First-principles data

Compound, System, Method, Remark, net Rh loading per cycle at T = 300 °C [atoms/nm²]
"thermal-mode ALD Rh on Rh(111) (precursor: RhH(PF3)4, co-reactant: HCHO)", "doses: 10 Pa for 2 s then 100 Pa for 10 s, with 5 s purges", a mean-field microkinetic model on r²SCAN+rVV10//rev-vdW-DF2 (worse than guessing on published processes), "this model missed its lab check; the slab's lower magnetic state isn't used; self-limited growth, with solid Rh2P favoured; the precursor alone deposits more if its residues can form a compound; growth that counts as self-limited may still rise with the dose", 1.7